DFT results

We ran GGA-PBEsol on BaLaAg$_2$Sb$_2$ (P$\bar{3}$m1) and found that its heat of formation is -0.78 eV/atom.

When Y2Mn3NiGe4 (C222) is calculated with GGA-PBEsol, the compression modulus is 125 GPa.

We ran r²SCAN on In$_2$Ga$_3$P$_3$As$_2$ (R3m) (+0.5% biaxial strain in the (11-20) plane) and found that its strain perpendicular to the (11$\bar{2}$0) plane is -0.292 %.

When CrNb2CN2 (Immm) (-1.5% biaxial strain in the (010) plane) is calculated with HSE, the V/N is 10.0 Å³/atom.